Formula, System, Functional, Remark, Energy relative to fcc [meV/atom]
hcp elemental lead, initially HCP, BEEF-vdW, doubtful, 12.30